- hydroxylated (1$\bar{1}$02)-oriented α-Al$_2$O$_3$ slab with 4.1 singly coordinated and 4.1 bridging OH groups per nm², surface Al atom (bonded to 5 O, and to Cl of the adsorbate; 1.7 Å below the adsorbate-free surface's top heavy atom; one of 2 alike) beside intact adsorbed HfCl4, θ = 0.82 nm⁻²: r2SCAN on r2SCAN+rVV10 geometries (remark: a bond of the surface opens) atoms-in-molecules (AIM) charge on Al in the ground state 2.50 e, final-state Bader charge of Al, including the core-hole charge 2.89 e, full span of initial-state Al 2p3/2 XPS shifts within the set of like atoms (highest − lowest) 0.14 eV
- RuF₅ + AlCl₂ → RuF₄ + AlCl₂F reaction with all species adsorbed on Al/Ru-terminated RuAl(110): harmonic transition-state theory on rev-vdW-DF2 (remark: this method missed its lab check on barriers) log10(k$_f$/s⁻¹) at 200 °C, per site at unit coverages 8.3, log10(k$_f$/s⁻¹) at 300 °C, per site at unit coverages 8.9, log10(k$_f$/s⁻¹) at 400 °C, per site at unit coverages 9.4, log10 of the site-normalized backward rate constant in s⁻¹ at unit coverages, 300 °C -5.6
- tetragonal HfO$_2$:Si,Ti (P42/nmc, 6.25% Si and 6.25% Ti relative to all cations), unstressed, disorder represented by a single Hf$_{28}$Si$_2$Ti$_2$O$_{64}$ quasirandom cell: HSE (remark: not checked against measurements; the tetragonal cell is distorted, and is tetragonal only on average) theoretical energy band gap (counting any defect levels) 4.75 eV
- a-InGaZnO$_4$ surface at a coverage of 6.9 OH/nm², band of the bend of OH bonded to Ga and In (the higher in wavenumber of 2 such; one mode per cell) at the reacting site before the step O-AlCl2* + H2O → O-AlCl(OH)* + HCl (earlier: AlCl3 monomer binds at O-H and loses Cl as HCl), in-plane cell area of 1.2 nm²: GGA-PBEsol (remark: not checked against measurements; one small patch, and a learned potential made the glass; rough, from few k-points) I$_{IR}$ per cell (in-plane, x + y) 100 km/mol
- bare (001)-oriented monoclinic ZrO$_2$ surface, ordered monolayer of C6H6O (R-OH → RO* + H*, R = phenyl, H* on a surface anion): optB88-vdW on rev-vdW-DF2 geometries (remark: this kind of calculation missed its lab check) most favorable packing density by energy per molecule (2.48 or 3.73) 2.48 molecules/nm²
- quartz (SiO$_2$) (P3$_2$21), complex of Si-site Zr and Si-site Ge (Zr$_{Si}$–Ge$_{Si}$), charge -1, spin 1/2, about C1 symmetry, nucleus: O with 1 Ge at 1.80 Å and 1 Zr at 1.92 Å, 1.8 Å from the atom with the most spin: r2SCAN on HSE06 geometries (remark: a lower, rearranged state exists; in a test radical the isotropic part was over 25% off the all-electron value) Fermi contact hyperfine coupling a$_{iso}$ of ¹⁷O -11.4 MHz, ¹⁷O dipolar hyperfine coupling T (A∥ = a$_{iso}$ + 2T) -4.29 MHz
- SiI$_3$N(C(CH$_3$)(NCH(CH$_3$)$_2$))(CH(CH$_3$)$_2$)* → iPr-amd* + SiI$_3$* on Ni/Si-terminated NiSi(010) (axes b < a < c), iPr-amd: N,N'-diisopropylacetamidinate: harmonic transition-state theory on rev-vdW-DF2 (remark: this method missed its lab check on barriers; the surface itself rearranges; a lower path, on which other bonds change too, may exist; only an estimate, as no saddle converged; further bonds break past the saddle) reactive sticking coefficient at 300 °C (log10) -3.6
- zinc-blende ZnS (F-43m), vacancy of S next to a vacancy of S, charge +2, atom: Zn with 3 S at 2.23 to 2.26 Å, 2.9 Å from the defect: HSE06 ΔSCF on r2SCAN geometries (remark: such values missed their lab check, which had only other elements) Zn 2p core-level shift relative to the perfect crystal 1.45 eV
- the reaction CH3CH(CH3)OH* → CH3CH(CH3)O* + H* on Mo(110) precovered with 10.7 O per nm², 1.12 nm² cell: rev-vdW-DF2 (remark: this method missed its lab check on clean surfaces' barriers; the layer has a lower arrangement that the search missed) activation barrier relative to the adsorbed reactant 0.70 eV, change in apparent activation energy relative to the clean surface, both measured from the gas phase 0.11 eV
- zincblende AlP, P-site Bi (Bi$_{P}$): HSE FWHM at 300 K of the luminescence from electron capture by a centre of charge +1 0.35 eV
- borosilicate glass with four B to 15 Si (modelled as Si30B8O72), one triplet O2 molecule, at one cell's bottleneck, in a ring of 6 Si, 2 B and 8 O atoms, centred 2.05 Å from the nearest atom of the undisturbed glass, closest contact O to O 2.43 Å: rev-vdW-DF2 on r2SCAN+rVV10 geometries (remark: not checked against measurements; the glass is a bond-switching model; the search can miss sites where the gas takes an electron or reacts) permeation activation energy E$_P$ (maximum along the most favorable pathway through the glass, measured from the free gas) 0.90 eV, migration energy E$_m$ (deepest site to the peak of the lowest-barrier path across the glass) 1.17 eV
- am-In$_2$O$_3$, O atom (bonded to 3 In; 2.69 Å from the defect) at an O vacancy holding two H (charge +2; as one H on metal and a hydroxyl; the missing O was bonded to 4 In; nearest metals In at 2.0 Å, In at 2.3 Å, In at 2.4 Å, In at 2.9 Å and In at 4.0 Å): LAK on r2SCAN geometries (remark: such values missed their lab check; a learned potential made the glass) C_Q(¹⁷O) 4.25 MHz
- the reaction TiCpCl3* → TiCl3* + (Cp)* on Si-terminated C54-TiSi2(111) precovered with 17.6 Ti per nm², 1.36 nm² cell: RPBE//rev-vdW-DF2 (remark: DFT didn't follow the whole path; it binds differently on the clean surface) change in apparent activation energy relative to the clean surface, both measured from the gas phase -3.83 eV
- diamond-cubic Ge (Fd-3m), W on Ge's site, at the measured lattice, charge -1, spin 1/2, about D2d symmetry, nucleus: Ge with 4 Ge at 2.44 to 2.46 Å, 4.01 Å from the atom with the most spin, mean of 8 alike: r2SCAN on HSE06 geometries Voronoi spin population of the atom 0.004 electrons
- Ti substituting for Sc at the coincidence interface of Al3Sc(111) with Ti(0001), 1 solute per 0.87 nm², 1:4 surface unit cell match, twist angle 0°, Ti strain -1.6% and -1.6%: RPBE (remark: the same calculation in r2SCAN missed its lab check; an idealized interface, with no sites tried inside the Ti; the conductor would break within itself first) effect of solute on work of separation, per solute atom, Rice-Wang (positive = cohesion-enhancing, negative = embrittling), Ti-side fracture surface carrying the solute 3.16 eV
- monoclinic HfO$_2$, O-site Se (Se$_{O}$), CN = 3 O site, neutral, Se relaxed off the site, 1e20 defects per cm³, setting with a < b < c: HSE06 (partly with r2SCAN force constants) + T-matrix and Boltzmann transport (remark: the same calculation in r2SCAN missed its lab check; the host's anharmonic force constants fit less well than usual) κ$_L$ along a at 300 K 10.6 W/m-K, lattice contribution to the thermal conductivity along [010] at 300 K 11.2 W/m-K, lattice thermal conductivity perpendicular to the ab plane at 300 K 9.19 W/m-K